Compound  Space group  Method  Energy of mixing from Hf8C4N and Zr8C4N in the R-3m structure [meV/atom]
Zr4Hf4C4N  No. 12  HISS  -2.247